| Compound | Space group | System | Method | Remark | Result |
|---|---|---|---|---|---|
| AlN | - | (Ti(Al) + O(N)) complex, q = +1, S = 1/2, approximate Cs symmetry | HSE06 | - | total aluminum spin population 0.04 electrons; total nitrogen spin population 0.04 electrons; total oxygen spin population 0.03 electrons; total titanium spin population 0.89 electrons |
| α-Al2O3 | R-3c | La on Al's site next to interstitial O, charge -1, spin 1/2, about C1 symmetry | PBEsol on HSE06 geometries | this charge is never the stable one | total aluminum spin population -0.01 electrons; total lanthanum spin population 0.01 electrons; total oxygen spin population 1.00 electrons |